According to HSE06 hybrid DFT, Pd on Hf's site in monoclinic HfO2 [P21/c] (net spin 2 μB at charge +2 and 1 μB at charge +1) (remark: the host also self-traps holes; from an extrapolated curve; such barriers missed their lab check, and real ones can be far lower) has a non-radiative hole-capture barrier by Marcus theory, starting from charge state +1 of 0.12 eV.